DFT-r2SCAN gives the recoil ejection of HfF5 from the surface of rearranged form of amorphous HfO2 with F, then modified (O replaced by 2 F: 3.3 per nm²) (kick along the outward normal to the group HfF5 as a whole with ligands that it shared with its neighbours, which has 1 Hf-O, 1 Hf-F and 4 F-Hf bonds to the surface and whose Hf lies 2.21 Å below the highest atom, 1.19 nm² cell at 0 K) (remark: a learned potential made the glass) a d(Hf–O) for the bond to the surface before the kick of 2.10 Å, a d(Hf–F) for the bond to the surface before the kick of 2.20 Å, a mean length of its F–Hf bonds with the surface prior to the kick of 2.09 Å, a mean r(Hf-F) in the group before the kick of 2.06 Å, a pre-recoil total Bader charge of the fragment of -0.77 e and a q_Bader of the kicked Hf (before the kick) of 2.80 e.